DFT results

TiNiSi4 (P4/mmm)
functional: r2SCAN meta-GGA
ρλ product along [001]: 14.14 10⁻¹⁶ Ω m²

CuIr2Nb (P4/mmm)
functional: LDA (VWN)
density of states within about 0.2 eV of the Fermi energy: 0.248 states/eV per atom
mean Fermi speed: 5.062 10⁵ m/s

WAl5 (R32)
functional: DFT-LDA
calculated bandgap: 0.00 eV

CdGe3I8 (R-3m)
functional: rVV10
E_f: -0.77 eV/atom

ZnHgMg2Se4 (P3m1)
functional: PET-OMat-S (machine-learned potential)
lowest zone-centre optic mode frequency (negative when imaginary): 24.86 cm⁻¹
direction-averaged lattice contribution to the thermal conductivity at 300 K: 2.468 W/m·K
300 K lattice thermal conductivity (LTC) transverse to the c axis: 3.076 W/m·K
c-axis κ_lat at 300 K: 1.254 W/m·K
direction-averaged lattice contribution to the thermal conductivity at 300 K with every element isotopically pure: 2.541 W/m·K

Ca2OTe (P4/nmm)
functional: evGW@r2SCAN
calculated bandgap: 3.81 eV

InCuPtHf (F-43m)
functional: DFT (PBEsol)
elastic constant C44: 81.72 GPa
νH: 0.388

Ge3O4 (P21/c), -0.75% [001] uniaxial strain
functional: DD-RSH-CAM
calculated Eg^dir: 3.999 eV

In2Al2AsP3 (R3m)
functional: PET-MAD-S 1.6 (machine-learned potential)
E_f: -0.50 eV/atom

Pt5Ta (C2/m), (001)-plane biaxial strain: -1.5%
functional: r2SCAN meta-GGA
density of states within about 0.2 eV of the Fermi energy: 0.595 states/eV per atom
strain energy Es: 7.492 meV atom⁻¹
average in-plane stress (σxx + σyy)/2 (tensile > 0): -5.361 GPa

CuCN (P6mm)
functional: HSE06+D3
remark: without LO-TO splitting
highest-frequency Γ mode without LO–TO splitting: 2340 cm⁻¹

HgZn4STe4 (R3m), +0.5% uniaxial strain along [1-100]
functional: Stillinger-Weber (force field)
volume per atom: 27.4 A^3/atom

SnHfO4 (Cmmm), (001)-plane biaxial strain: -4.5%
functional: PET-OMAD-S (machine-learned potential)
strain energy Es: 54.55 meV atom⁻¹
average in-plane stress (σxx + σyy)/2 (tensile > 0): -16.42 GPa

RuWSiGe3 (Cm)
functional: LAK
calculated bandgap: 0.00 eV

AlIn2ScN4 (R-3m)
functional: HSE06 hybrid DFT
calculated bandgap: 2.92 eV

AlSiP (R3m)
functional: PET-OMAD-S (machine-learned potential)
volume per atom: 20.4 A^3/atom

ordered AlP0.8Sb0.2 (I-4)
functional: r2SCAN meta-GGA
remark: without LO-TO splitting
highest-frequency Γ mode without LO–TO splitting: 429 cm⁻¹

LaBr2Cl (Cmcm)
functional: DFT (PBEsol)
transverse sound velocity vt of the polycrystalline aggregate: 1.342 km/s
θD^el: 142.2 K

GaAl8 (I4/mmm)
functional: HSE06 hybrid DFT
remark: doubtful: it includes the strain energy of another functional's geometry
E_f: 0.02 eV/atom

InSbSTe2 (C2/m)
functional: HSE06+D3(BJ)
E_f: -0.38 eV/atom

CdMg2CaO4 (Cmmm)
functional: DFT-LDA
calculated bandgap: 2.17 eV

Cu3AsSe4 (P-43m)
functional: TM
volume per atom: 21.1 A^3/atom

rhombohedral Ni3Se2
functional: r2SCAN meta-GGA
E_f: -0.29 eV/atom
experiment: formation enthalpy = -179.5 kJ/mol (298.15 K, direct reaction calorimetry)

ordered In0.5Ga0.5Te (R-3m)
functional: MS1
calculated bandgap: 0.00 eV

W3N2 (R-3m)
functional: DFT (PBEsol)
volume per atom: 11.2 A^3/atom

wurtzite SiC, +1.2% [1-100] uniaxial strain
functional: Tersoff (force field)
strain energy Es: 2.086 meV atom⁻¹
axial stress under uniaxial loading (tensile positive): 5.380 GPa

AgBa2 (I4/mmm)
functional: r2SCAN meta-GGA
volume per atom: 43.7 A^3/atom

SnCdO3 (Cmcm)
functional: N12
electron band mass: 0.16 mₑ

La2GaSn2Ge (P-6m2)
functional: PET-OMat-S (machine-learned potential)
elastic constant C44: 29.67 GPa
νH: 0.402

SnAgCuBaGe (Imm2)
functional: DFT (PBEsol)
mass density: 7.318 g/cm3
avg. NN distance rNN: 2.778 Å
a-axis length: 4.574 Å
cell length b: 4.583 Å
unit-cell edge length c: 10.83 Å
mean distance between the copper site and the 4 closest atoms: 2.645 Å

Al2GaN3 (Imm2), (001)-plane biaxial strain: +1%
functional: DFT (PBEsol)
lowest zone-centre optic mode frequency (negative when imaginary): 214.8 cm⁻¹
direction-averaged lattice contribution to the thermal conductivity at 300 K: 99.21 W/m·K
direction-averaged lattice contribution to the thermal conductivity at 300 K with every element isotopically pure: 103.7 W/m·K

Al4CuAg3 (P4/mmm)
functional: MACE-MPA-0 (machine-learned potential)
lowest zone-centre optic mode frequency (negative when imaginary): 27.43 cm⁻¹